{"formula": "Pca2_1 Hf0.5Zr0.5O2 (001) slab in vacuum (6 cation layers)", "case": "polarization parallel to c, Hf and Zr on alternate planes, 1×2 cell, 2 × (OH⁻ added at the polarization's positive face, H⁺ added at its negative face), 1 Ca substituting Hf and 1 O vacancy per 53 Å² cell, dopants in the middle layers of the film", "xc": "r2SCAN+rVV10", "remark": "not checked against measurements", "mean effective coordination number of Ca": 7.0, "mean bond length of Ca [Å]": 2.377, "mean Bader charge of Ca [e]": 1.60, "shortest distance from Ca to O vacancy [Å]": 4.08, "mean change in the bond vectors far from the dopants [Å]": 0.10}